DFT results

CH2OH(ads) on CO-precovered Mo(110) with a CO areal density of 12.5 × 10^14 cm⁻², in-plane cell area 1.12 nm² by rev-vdW-DF2 (remark: this method missed its lab check on clean surfaces) => formation energy referenced to gas-phase CH4, H2O and H2 1.49 eV, ΔΔE_ads vs. clean surface (positive = weaker binding) 1.02 eV
the gas-phase protolysis MoF5 + N2H4 → Mo(NH2NH)F4 + HF by ωB97X-D3(BJ) => entropy change of the reaction at 298 K and 1 bar -33.1 J/(mol K), ZPE contribution to the enthalpy of reaction -4.2 kJ/mol
alumina (Al2O3) (space group R-3c, rhombohedral), decohesion at a (01-12) layer of interstitial hydrogen atoms, structure type: corundum, Γ_H = 4.1 nm⁻² (1 per primitive planar cell), cell charge q = 0, atomic layer spacing at the cut 1.35 Å, O/O termination by r2SCAN+rVV10 on r2SCAN geometries (remark: not checked against measurements; may depend on the slab's thickness) => segregation energy per H atom from the bulk to the relaxed fracture surface (negative for an embrittler) -2.08 eV, relative shift of the relaxed separation work from the pure-crystal value -31.2 %, Griffith work of fracture after relaxation (both fracture surfaces together) 3.03 J/m^2
α-cristobalite SiO2(101) with 4.9 single silanols per nm², etch step (*NH)2(*O)SiF + H(g) → (*NH)2SiHF + *O• (H• breaking the Si-O back bond, from the Si side; NH in place of two of the site's O neighbours), 1.63 nm² cell by HSE06-D3(BJ)//r2SCAN+rVV10 with a ωB97M-V cluster correction (remark: r2SCAN+rVV10 missed its lab check on barriers; a lower path may exist; semilocal DFT tends to lower or remove radicals' barriers; the saddle may be that of another motion) => activation energy Ea with respect to the adsorbed reactant state 2.23 eV, transition-state energy relative to the separated reactants 2.22 eV, reverse barrier (from the adsorbed state) 1.49 eV, largest energy rise from any state to a later one on the reaction profile (overall barrier) 2.23 eV
CH3C adsorbed on the Al-terminated Ni2Al3(10-11) surface by rev-vdW-DF2 => shortest adsorbate-to-substrate C–Al bond distance 2.06 Å, d_C–C of the adsorbed species 1.56 Å, intra-adsorbate C–H bond length 1.10 Å
a-In–Ga–Zn–O with cation ratio In:Ga:Zn = 2:1:1, In atom (with a share of the trapped electrons; neighbours O at 2.14, 2.17, 2.21 and 2.39 Å; H at 2.30 Å; nearest metal Zn at 2.88 Å; 1.89 Å from the defect) at an O vacancy with one H 2.6 Å away (charge -1; as H on metal; the missing O was bonded to 2 In and 2 Zn; the metals nearest to the vacant site are Zn at 1.6 Å, In at 1.9 Å, In at 2.1 Å, Zn at 2.5 Å and Zn at 3.5 Å) by LAK ΔSCF on r2SCAN geometries (remark: not checked against measurements; a learned potential made the glass; metals trap two of the electrons, and in HSE06 such forms are almost never as stable as charge +1; without the cell's charged background, about 0.2 eV higher per unit of positive charge) => In 3d XPS binding energy shift vs. the mean over In atoms in the defect-free film 0.03 eV
surface step CNC(CH3)NC* + O* → CNC(CH2)NC* + OH* on the (111) face of nickel by optB88-vdW//rev-vdW-DF2 (remark: the same calculation in rev-vdW-DF2 missed its lab check) => ΔE‡ from the separately adsorbed reactants 1.40 eV
a-In–Ga–Zn–O with cation ratio In:Ga:Zn = 3:1:2, O atom (bonded to 3 In and 1 Zn; 2.59 Å from the defect) at an O vacancy holding two H (charge 0; as two H on metals; the missing O was bonded to 1 In and 2 Zn; nearest metals Zn at 2.0 Å, In at 2.0 Å, Zn at 2.3 Å, In at 3.2 Å and Ga at 3.5 Å) by r2SCAN meta-GGA (remark: not checked against measurements; a learned potential made the glass; with the core hole its sign may differ) => initial-state ΔBE(O 1s) vs. the O mean in the defect-free film -0.18 eV, initial-state O 1s core-level binding energy shift relative to the same atom in the defect-free structure -0.01 eV